Calculated properties

| Formula | Symmetry | Case | Theory | Remark | Result |
|---|---|---|---|---|---|
| Cs2Li3MnO4 | Ibam | - | r²SCAN | - | total magnetic moment per atom 0.00 μ_B/atom |
| C14 Laves phase Fe₂Nb | - | - | PBEsol | - | DOS within ~0.4 eV of EF 1.405 states/eV per atom; spin polarization around the Fermi energy -5.72 %; largest on-site spin moment 1.354 μB |
| Hf₂N₃V | P2/m, no. 10 | - | TPSS | - | calculated band gap Eg 0.00 eV |
| BiCl₄Li | C2/m, no. 12 | - | PBE+D3(BJ) | - | atomic volume 25.5 Å³ per atom |
| O₈RuTiV₂ | Cm, no. 8 | - | MACE-MPA-0 (machine-learned potential) | - | bulk modulus K 150 GPa |
| AgLiO₆Ta₂ | R3, no. 146 | on the lattice of NaLiTa2O6 | PBEsol | doubtful | hole conductivity effective mass (directional harmonic mean) 1.901 m_e |
| NiV₂ | Fm-3m, no. 225 | - | PBE | - | DOS within ~0.2 eV of EF 1.939 states/eV per atom; average Fermi velocity 2.291 10⁵ m/s; c11 186.1 GPa; c12 143.8 GPa; c44 -5.09 GPa |
| N₃Nb₂Ti | P2/m, no. 10 | - | LDA | - | DOS within ~0.4 eV of EF 0.477 states/eV per atom |
| CaPbPd₂Zr | Cmmm, no. 65 | at 2 GPa | PBEsol | - | longest Pb–X distance (X = first-shell neighbor) 3.493 Å; (V − V0)/V0 -2.114 % |
| TbAl4 | Imma | - | PBEsol | - | total magnetic moment per atom 1.16 μ_B/atom |
| rorisite (CaClF) | - | +3.6% biaxial strain in the (100) plane | PBE | - | effective mass of electrons 0.78 m_e |
| Ni₃Sb₂Sn₂ | C2/m, no. 12 | - | PET-OMat-S (machine-learned potential) | - | atomic volume 18.5 Å³ per atom |
| Fe₂NiPt | Pmmm, no. 47 | - | PBEsol | - | Poisson's ratio (Voigt–Reuss–Hill average) 0.305; longitudinal sound speed in the polycrystalline material 5.329 km s⁻¹; transverse acoustic velocity vT in polycrystalline form 2.821 km s⁻¹; Debye temperature from elastic constants 408.2 K |
| AlCuPt | P3m1, no. 156 | - | PBEsol | - | bulk modulus K 170 GPa |
| MoN₂W | P3m1, no. 156 | - | PET-OMat-S (machine-learned potential) | - | arithmetic mean of the Voigt and Reuss shear moduli 205.5 GPa; Hill Young's modulus EH 519.7 GPa; c11 618.3 GPa; c12 252.1 GPa; c13 209.7 GPa; c33 737.4 GPa |
| FeNi₂ | I4/mmm, no. 139 | - | PBEsol | - | atomic volume 10.6 Å³ per atom |